Calculated properties

According to DFT (r2SCAN), ThS(100) surface [#225] has a r2SCAN E_ads(H2, molecular) of -0.19 eV.
At the DFT (r2SCAN) level, TmNi2Ge2 [#139] (remark: 4f moments left out) shows a net magnetic moment μ of 0.00 Bohr magnetons per atom.
According to DFT (LDA), a neutral Th vacancy defect in ThPdAl [#189] has a change in total supercell magnetisation on introducing a vacancy of 0.00 Bohr magnetons.
According to r2SCAN+rVV10, against HSE06's band edges, Sn-site Ag in K2SnSe2 [#14] has an acceptor ionization energy ΔEA from the valence band edge of 0.77 eV and an ionisation energy of the defect's deepest level with respect to the closer band edge of 0.77 eV.
At the DFT (r2SCAN) level, Sr10MnRu4O20 [I4/m] (remark: the magnetic order is undecided) shows a maximum magnetic moment on an individual atom of 3.13 Bohr magnetons, a saturation magnetisation μ_0M_s of 0.32 T, a spin polarization ratio at the Fermi energy (absolute value) of 98 % and an energy advantage of parallel spin alignment over the best alternative arrangement of 2 meV per magnetic atom.
At the DFT (r2SCAN) level, Cu2Ge3O8(100) surface [#12] shows a r2SCAN E_ads(H2, molecular) of -0.15 eV.
At the r2SCAN+U level, Mg2VO3(10-12) surface [#164] shows an ionization potential (IP) of 2.24 eV.
According to r2SCAN+rVV10, La5Pb3 [#193] has an average volume per atom of 34.9 Å^3/atom.
At the DFT (r2SCAN) level, RbZr5S8 [C2/m] shows a volumetric mass density of 4.24 g/cc, an energy relative to competing phases of 15 meV atom⁻¹, a cohesive energy per atom of 5.61 eV per atom and a density of states at the Fermi level of 0.45 per eV per atom.
According to r2SCAN+rVV10, B3 BeSe (remark: no self-trapped carrier was found) has an energy gain upon hole self-trapping of 0.00 eV.
According to HSE06+D3, ZrTiS4 [P-3m1] has a formation energy of -1.58 eV per atom.
According to r2SCAN+rVV10, RhHg7As16 [#1] has a net magnetic moment μ of 0.00 Bohr magnetons per atom.